Calculated properties

We ran r2SCAN+rVV10 on the Sn_Co defect in Heusler Co2FeGa (1 of 16 replaced) and found that its ΔE_sub is 2.44 eV.
When the Sn_Al defect (site 1 of 5) in trigonal Al5InP4Sb2 (P3m1) (1 of 15 replaced) is calculated with optB88-vdW (remark: doubtful: it includes the strain energy of another functional's geometry), the ΔE_sub is 1.91 eV.